{"formula": "OH⁻-induced rupture of the Si–Si bond in the model silicon cluster SiH₃-SiH₃ in water", "case": "associative pathway, 4 additional explicit waters, etchant concentration 1 mol/L", "xc": "DLPNO-CCSD(T)/CBS//B3LYP-D4 plus ωB97M-V/SMD solvation", "remark": "this method missed its lab check; the change with temperature is unreliable", "common logarithm of the transition-state theory (TST) rate per bond per second in 1 molar etchant at 80 °C": 4.1}
{"formula": "the aqueous oxidation of the Ge-Ge bond of GeH(GeH3)(OH)-GeH3 (a cluster model of germanium) by peracetic acid with HF", "case": "3 further explicit waters, etchant at 1 mol/L, its parts already together, multistep oxidation", "xc": "PBE0-D3(BJ)/SMD//B3LYP-D4", "remark": "this method missed its lab check; the change with temperature is unreliable; B3LYP-D4 and ωB97M-V disagree, so the saddle may be misplaced; ωB97M-V's barriers for Ge and SiGe are far above those from measured etch rates", "per-bond log10 TST rate (rate in s⁻¹) for 1 M preassociated etchant at T = 80 °C": -2.4}
{"formula": "Hf-N bond-breaking reaction in wet etching of an oxidized hafnium nitride surface (modeled as the cluster Hf(OH)₃-NHHf(OH)₃) by aqueous HF", "case": "plus 3 explicit H2O, etchant conc. 1 M, route beginning with attachment of the incoming group to the metal", "xc": "r2SCAN-D4/SMD//B3LYP-D4", "remark": "this method missed its lab check; the change with temperature is unreliable; the metal has fewer neighbors than in many solids, so may react far more easily than its film; the metal may hold too few waters; ωB97M-V's barriers on metals are below measured ones; forms with a further bridge, which can be much lower, were left out", "common logarithm of the transition-state theory (TST) rate per bond per second in 1 molar etchant at 80 °C": 4.2}
{"formula": "aqueous cleavage of the Si-O bond of Si(CH=CH2)(CH3)2-OSiH3 (a cluster model of a silylated oxide or low-k film) by water", "case": "+3 explicit H2O, pure H2O, direct, no adduct", "xc": "r2SCAN-D4/SMD//B3LYP-D4", "remark": "this method missed its lab check; the change with temperature is unreliable", "log10 of the reaction rate per bond in 1/s from the Eyring equation for pure water at 80 °C": -7.0, "log10 of the reaction rate per bond in 1/s from the Eyring equation for pure water at 160 °C": -5.1}
{"formula": "the aqueous cleavage of the B-O bond of B(OH)2-OSi(OH)3 (a cluster model of borosilicate glass) by HF", "case": "no further explicit waters, etchant at 1 mol/L, associative path", "xc": "r2SCAN-D4/SMD//B3LYP-D4", "remark": "this method missed its lab check; the change with temperature is unreliable", "common logarithm of the transition-state theory (TST) rate per bond per second in 1 molar etchant at 80 °C": -1.6}
{"formula": "Si–O bond hydrolysis of Si(OH)₃-OH in water", "case": "model with 2 extra explicit waters, reacting associatively in pure water", "xc": "DLPNO-CCSD(T)/CBS//B3LYP-D4 plus ωB97M-V/SMD solvation", "remark": "this method missed its lab check; the change with temperature is unreliable", "log10 of the reaction rate per bond in 1/s from the Eyring equation for pure water at 80 °C": -4.6, "log10 of the reaction rate per bond in 1/s from the Eyring equation for pure water at 160 °C": -3.3}
{"formula": "reaction Si(SiH₃)(OH)₂-SiH₃ + F⁻ (Si-Si cleavage, aqueous, Si cluster model)", "case": "no added explicit water, 1 mol L⁻¹ etchant, associative reaction path", "xc": "PBE0-D3(BJ)/SMD//B3LYP-D4", "remark": "this method missed its lab check; the change with temperature is unreliable; with so few waters the barrier may be far off", "common logarithm of the transition-state theory (TST) rate per bond per second in 1 molar etchant at 80 °C": 9.0}
{"formula": "Si–N bond cleavage by F⁻ in the silicon nitride cluster model SiF₃-NHSiH₃ in aqueous solution", "case": "associative pathway, 2 additional explicit waters, etchant concentration 1 mol/L", "xc": "DLPNO-CCSD(T)/CBS//B3LYP-D4 plus ωB97M-V/SMD solvation", "remark": "this method missed its lab check; the change with temperature is unreliable; ωB97M-V's Si-N barriers are far below those from measured etch rates", "common logarithm of the transition-state theory (TST) rate per bond per second in 1 molar etchant at 80 °C": 3.3}